Simulation summary

Crystal	Symmetry	System	Theory	Remark	Result
pair of neutral Be and Cd atoms in vacuum	-	lowest-energy spin-unrestricted solution found	scalar-relativistic r²SCAN	-	net number of unpaired spins (0.9 Å apart) 2; net number of unpaired spins (1 Å apart) 2; net number of unpaired spins (1.1 Å apart) 2; net number of unpaired spins (1.2 Å apart) 2; net number of unpaired spins (1.3 Å apart) 2; net number of unpaired spins (1.4 Å apart) 2
vacuum-separated HfO2 (011) slab containing 5 cation planes and constructed from the nonpolar orthorhombic structure (space group Pbcn)	-	indices based on a 4.9 × 5.7 × 5.2 Å unit cell, bare surfaces	PBEsol on r²SCAN+rVV10 geometries	not checked against measurements; it may have no barrier to the lower form; only metastable	surface energy (mean of both faces) 1.77 J/m2; energy relative to the bulk monoclinic (P21/c) phase 969.2 meV per cation; magnitude of the difference between its faces' vacuum levels 0.01 eV
amorphous InGaZnO4 of low density (5.24 g/cm³)	-	Ga atom (bonded to 4 O at 1.82 to 1.89 Å) (the highest in coupling of 3 such), defect-free, quenched sample 7	r2SCAN	such values missed their lab check; a learned potential made the glass	quadrupole coupling C_Q of ⁷¹Ga 34.3 MHz; field-gradient asymmetry η 0.45
C	Fd-3m	H on C's site, charge +1, H relaxed off the site, no free-carrier scattering, 1e20 defects/cm³	PBEsol (partly with r²SCAN force constants) + T-matrix and Boltzmann transport	the same calculation in r2SCAN missed its lab check on dopants that give free carriers; from a small supercell, whose images affect the defect strongly	lattice thermal conductivity at 300 K (free paths limited by boundaries to 20 nm) 61.6 W/(m K); lattice thermal conductivity at 300 K (free paths limited by boundaries to 100 nm) 158 W/(m K); lattice thermal conductivity at 300 K (free paths limited by boundaries to 1000 nm) 326 W/(m K)